Calculations on thermal ALD of cobalt films on Co(0001) from CoCl₂, with Al(CH₃)₃ as the second reactant (doses: 10 Pa for 2 s then 100 Pa for 10 s, with 5 s purges) with a mean-field microkinetic model on r2SCAN+rVV10//rev-vdW-DF2 (worse than guessing on published processes) (remark: this model missed its lab check; growth may be false or begin too cold, as the functionals may put it too far downhill; saturation is unsure, as dense layers rebuild the surface; no growth of Co, with solid C favoured) yield a net Co growth per cycle at 300 °C of 0.00 atoms/nm² and a net Co growth per cycle at 400 °C of 0.00 atoms/nm².
With a mean-field microkinetic model on RPBE//rev-vdW-DF2 (worse than guessing on published processes), we obtain for thermal ALD of CoSi2 on Co/Si-terminated CoSi2(110) from CoCp(CO)2, then SiH4 (doses: 10 Pa for 2 s then 100 Pa for 10 s, with 5 s purges) (remark: this model missed its lab check; the precursor already loosens a ligand as it lands; the model has no sink for the precursor's carbon, so any that stays limits growth; no growth of CoSi2, with solid C favoured; that may be false, as this functional puts deposition too far uphill; not yet steady) a net Co growth per cycle at 100 °C of 0.0057 atoms/nm² and a net Si growth per cycle at 100 °C of 0.011 atoms/nm².